DFT results

RPBE ΔSCF on r²SCAN+rVV10 geometries gives a C atom (bonded to O and 2 C; C-O 1.23 Å, C-C 1.43 to 1.54 Å) of gaseous hexafluoroacetylacetone (enol) (Hhfac) (isolated molecule) a C 1s binding energy (referenced to the vacuum level, calibrated to one measured line) of 294.11 eV and a shift in C 1s core ionisation energy relative to carbon attached to 4 H in CH₄ gas of 3.27 eV.

RPBE ΔSCF on r²SCAN+rVV10 geometries gives a C atom (bonded to 3 C and Ru; one of 3 alike) of intact adsorbed (2,4-dimethylpentadienyl)(ethylcyclopentadienyl)ruthenium on bare RuAl (110) substrate (θ = 1.00 nm⁻²) (remark: its lab check passed, but had no case like this; partly dissociated, with a bond stretched by over 18%) a C 1s core-electron binding energy (CEBE) from E_F on a scale anchored to one measured line of 284.39 eV.

r²SCAN ΔSCF on r²SCAN+rVV10 geometries gives a C atom (in C7H15N2, which has no bond to the surface; bonded to N and 2 C; one of 2 alike) of reacted N,N'-dimethyl-2,4-pentanediimine (enamine) (turned into C7H15N2 (with H from the slab, with no bond to the surface)) on α-cristobalite SiO₂(101) surface with 4.9 single silanol groups per nm² (θ = 0.61 nm⁻²) (remark: its lab check passed, but had no case like this; other products may be lower) a C 1s core-level binding energy (CLBE, from the surface's pre-adsorption vacuum level, aligned to one measured peak) of 292.31 eV.

HSE06 ΔSCF on r²SCAN+rVV10 geometries predicts that a C atom (bonded to 2 H, N and C; one of 2 alike) of intact adsorbed SiH3(NEt2) on unpassivated silicon (100) in the p(2×2) tilted-dimer structure (θ = 0.85 nm⁻²) (remark: its lab check passed, but had no case like this; at best metastable, as a reacted form is lower) has a C 1s core-level binding energy (CLBE, from the surface's pre-adsorption vacuum level, aligned to one measured peak) of 291.00 eV.